- K2ZrPoO6 in Fm-3m: DFT-HSE06 mean atomic volume 14 Å^3/atom